First-principles data

With r2SCAN+rVV10, we obtain for an AlAs(111)A/Zn3Mo2O9(001) stack an interfacial work of separation of 1.49 J/m2, a shortest interatomic distance across the interface of 1.78 Å and an interfacial dipole of 0.772 eV.
Calculations on a tetragonal ZrO2(001)/Te(10-10) stack, fit 2 with r2SCAN+rVV10 yield an interfacial work of separation of 0.264 J/m2, a shortest interatomic distance across the interface of 2.83 Å and an interfacial dipole of 0.146 eV.
Calculations on F-43m CdSe(110) on Pnnm RuSb2(010) with r2SCAN+rVV10 yield an interfacial work of separation of 0.947 J/m2, a shortest interatomic distance across the interface of 2.71 Å and an interfacial dipole of 0.136 eV.
With r2SCAN+rVV10, we obtain for a LiOH(001)/CdCN2(01-12) stack an interfacial work of separation of 0.358 J/m2, a shortest interatomic distance across the interface of 1.96 Å and an interfacial dipole of -1.57 eV.
Calculations on Sn(100) on LaScO3(100) with r2SCAN+rVV10 (remark: this method failed a lab check: a work of adhesion's change between two substrates) yield an interfacial work of separation of 0.860 J/m2, a work of adhesion (lesser of the work of separation and twice the metal surface energy) of 0.860 J/m2 and a Young's contact angle of 63.4 deg.
With r2SCAN+rVV10, we obtain for P63/mmc Lu(0001) on Fm-3m MgO(100) (remark: this method failed a lab check: work of separation) an interfacial work of separation of 1.05 J/m2.
Calculations on a Ni(100)/ZrAl3(001) stack with r2SCAN+rVV10 yield an interfacial work of separation of 4.75 J/m2, a shortest interatomic distance across the interface of 2.32 Å and a junction contact potential of 0.740 eV.
With r2SCAN+rVV10, we obtain for a Cs2O(0001)/Bi2S3(100) stack an interfacial work of separation of 0.350 J/m2, a shortest interatomic distance across the interface of 3.48 Å and an interfacial dipole of -2.37 eV.